interface-adjacent O vacancy in the Al2O3/In0.5Ga0.5As(001) heterostructure with a cation-terminated In0.5Ga0.5As surface, 0.8 Å into the amorphous Al2O3 from interface 2, the lower cation-terminated (001) face of In0.5Ga0.5As against Al2O3, at a site bonded to 1 Al + 1 Ga + 1 In / TASK (remark: one site in one model; a metastable level in HSE06; includes a wider rearrangement of the stack; a lower structure may be missing; the same calculation in HSE06 missed its lab check) / ε(+2/+1) − E_VBM, In0.5Ga0.5As: 0.04 eV